{"compound": "ClSY", "space_group": "#59", "method": "r2SCAN+rVV10", "binding energy of the lowest exciton with the ions' screening [eV]": 0.1476, "radius of the lowest exciton with the ions' screening [Å]": 6.7, "share by which the ions weaken the lowest exciton's binding [%]": 47, "phonon energy under which nine tenths of the ions' screening lies [meV]": 46}
{"compound": "ordered Cs0.5Rb0.5Cl", "space_group": "#225", "method": "r2SCAN+rVV10", "binding energy of the lowest exciton with the ions' screening [eV]": 0.3586, "radius of the lowest exciton with the ions' screening [Å]": 5.1, "share by which the ions weaken the lowest exciton's binding [%]": 34, "phonon energy under which nine tenths of the ions' screening lies [meV]": 21}
{"compound": "KNaTe", "space_group": "#62", "method": "r2SCAN+rVV10", "binding energy of the lowest exciton with the ions' screening [eV]": 0.0877, "radius of the lowest exciton with the ions' screening [Å]": 12.7, "phonon energy under which nine tenths of the ions' screening lies [meV]": 23, "share by which the ions weaken the lowest exciton's binding [%]": 42, "ratio of the direct exciton's binding energy to the energy of the highest polar phonons": 3.74}